Computed values

* HgZnSSe in R3m, no. 160: DFT-PBEsol (remark: without LO-TO splitting) maximum zone-center phonon frequency (no LO-TO splitting) 292 cm-1
* K2HgTe2 in I4/mmm: MACE-MPA-0 (machine-learned potential) (remark: doubtful: it relaxed to a cell whose proportions differ from the given one's by over 8%) C44 1.62 GPa, Poisson's ratio from the Hill-averaged bulk and shear moduli 0.287, longitudinal acoustic velocity (polycrystalline average) 2.047 km s⁻¹, transverse wave speed cT in a polycrystalline solid 1.119 km s⁻¹, Debye temperature from elastic constants 100.7 K
* Na2TiTeO6 in Fm-3m, no. 225: DFT-r2SCAN calculated density 4.667 g/cm³, average nearest-neighbor distance 2.064 Å, a 7.673 Å, average Na-site bond length (12 nearest neighbors) 2.713 Å
* In2Ga3P2As3 in R3m, no. 160: PET-OMAD-S (machine-learned potential) C44 28.23 GPa, Poisson's ratio from the Hill-averaged bulk and shear moduli 0.282, empirically predicted hardness HV 4.919 GPa, longitudinal acoustic velocity (polycrystalline average) 4.607 km s⁻¹, transverse wave speed cT in a polycrystalline solid 2.537 km s⁻¹, Debye temperature from elastic constants 292.6 K